[r²SCAN] HfTi5C5 (C2/m): ħω_p (intraband, unscreened) = 3.10 eV, smallest eigenvalue of the unscreened plasma frequency tensor = 2.71 eV, lowest-energy plasmon = 11.36 eV, percentage of solar radiation absorbed by an opaque slab = 49 %, luminous transmittance of a 10 nm thick film = 30 %, width of the photon-energy range with hyperbolic dispersion = 0.00 eV
[r²SCAN] NiCoSc₂ (#225): ħω_p (intraband, unscreened) = 4.90 eV, lowest-energy plasmon = 13.56 eV, plasmonic quality factor −ε1/ε2 at 633 nm = 0.04, percentage of solar radiation absorbed by an opaque slab = 48 %, luminous transmittance of a 10 nm thick film = 35 %, mean imaginary dielectric constant ε₂ due to interband transitions at wavelengths of 800 to 2500 nm = 15